Calculated properties

| Compound | Space group | Theory | Bulk modulus B0 [GPa] |
|---|---|---|---|
| BaSr2Pt | Cmcm | r2SCAN+rVV10 | 20 |
| cubic CsCd13 | Fm-3c | r²SCAN | 48 |
| orthorhombic Ca4Al3Sn | Pmm2 | r²SCAN | 38 |
| monoclinic Ca5Pt2 | C2/c | r²SCAN | 38 |